According to SCAN+rVV10, a 2D form of Ga₆Te₂Se₃S (Cm, monoclinic) (1-layer slab) (remark: doubtful) has an ionization potential of 5.74 eV. At the BEEF-vdW level, a 2D form of Pt₅Se₉Te (Cm, monoclinic) (1-layer slab) (remark: doubtful) shows an ionization potential of 5.72 eV. At the rev-vdW-DF2 level, the (100) surface of B3N2P (I-4m2) (8.3 Å film) shows an ionization potential of 4.82 eV. According to hybrid DFT (HSE06), the (010) surface plane of Rb₂CuTaSe₄ (Fddd, orthorhombic) (10.4 Å thin film) has an ionization potential of 5.04 eV. According to hybrid DFT (HSE06), the (100) surface of RaI4 (P-1) (11.6 Å film) has an ionization potential of 6.40 eV. At the WC level, the (010) surface of MgLa2ZrO6 (P21/c) (8.6 Å film) shows an ionization potential of 5.41 eV. At the hybrid DFT (HSE06) level, the (101̄0) surface plane of BaRuV₂O₈ (P3̄m1, trigonal) (4.8 Å thin film) shows an ionization potential of 6.04 eV. At the hybrid DFT (HSE06) level, the (100) surface plane of Cs₂AsF₅ (I4mm, tetragonal) (16.5 Å thin film) shows an ionization potential of 7.04 eV. According to HISS, the (001) surface plane of CdAs₂ (P4₁2₁2, tetragonal) (5.1 Å thin film) has an ionization potential of 5.15 eV. At the HISS level, the (100) surface of LiBaBi (P4/nmm) (12.4 Å film) shows an ionization potential of 3.19 eV. At the rev-vdW-DF2 level, a 2D form of LaHCl₂ (R3m, rhombohedral) (number of layers: 3) (remark: doubtful) shows an ionization potential of 7.69 eV. According to DFT (LDA), the (010) surface plane of In₅NP₃As (Cm, monoclinic) (8.1 Å thin film) has an ionization potential of 5.37 eV.